First-principles data

- a-Al2O3/a-InGa3Zn2O8 interface with a nearby oxygen vacancy, layer: amorphous Al2O3, distance from interface 1: 0.7 Å, bonded atoms: 3 Al: DFT (r2SCAN) (remark: one site in one model; one charge is only metastable; the same calculation in HSE06 missed its lab check) E(+1/0) − EV, with EV of amorphous InGa3Zn2O8 2.55 eV
- V_O + N near the interface of a-HfO2 on a-InGa3Zn2O8, a-HfO2 side of interface 2, d = 0.1 Å: TASK (remark: one site in one model; a metastable level in HSE06; includes a wider rearrangement of the stack; the same calculation in HSE06 missed its lab check) E(+3/+2) − EV, with EV of amorphous InGa3Zn2O8 1.55 eV, E(+2/+1) − EV, with EV of amorphous InGa3Zn2O8 1.14 eV